Simulation summary

[r²SCAN] copper (space group #225), B_i-O_i defect pair, 108-site supercell, 1.35 Å apart, sharing 3 host neighbours, B beside 6 Cu, O beside 4 Cu: V_rel(pair) − ΣV_rel(isolated defects) = 2.3 Å³, largest displacement among the host lattice atoms = 0.46 Å, q_Bader(B) = 0.61 e, minimum B-Cu distance = 1.99 Å, q_Bader(O) = -1.45 e, minimum O-Cu distance = 1.90 Å